Calculated properties

| compound | system | method | remark | result |
|---|---|---|---|---|
| Se-doped InN (P63mc, 6.25% of N sites substituted, 2.0×10²¹ cm⁻³) | regular array of uncharged dopant atoms, r2SCAN-optimized cell of the undoped host, site point group 3m | r2SCAN | not checked against measurements | mean nearest-neighbor distance of Se 2.516 Å; shortest nearest-neighbor distance of Se 2.499 Å; longest nearest-neighbor distance of Se 2.567 Å; displacement of Se from the lattice site 0.17 Å; mean nearest-neighbor distance of the replaced atom in the undoped host 2.163 Å |
| AlAs (F-43m) with Se on 3.12% of the As sites (6.8×10²⁰ cm⁻³) | periodic array of neutral dopants, at the undoped r2SCAN lattice, site symmetry -43m | r2SCAN | not checked against measurements | mean nearest-neighbor distance of Se 2.556 Å; displacement of Se from the lattice site 0.00 Å; mean nearest-neighbor distance of the replaced atom in the undoped host 2.459 Å |